DFT results

formula  case  method  remark  shortest bond from adsorbate N to surface Hf [Å]  largest change in N-N bond length on adsorption [Å]
N2 adsorbed on fluorinated monoclinic HfO2(001), with 7.6 bridging F per nm²  coverage 0.95 per nm², intact  r²SCAN+rVV10  one of several forms of this termination; the surface is metastable, as it has a lower form  2.54  -0.001